Calculated properties

Calculations on the (001) surface of TaNb2O6 (P42/mnm) (17.5 Å film) with HSE06 yield a N(E) within ~0.2 eV of EF of 0.267 states/eV per atom.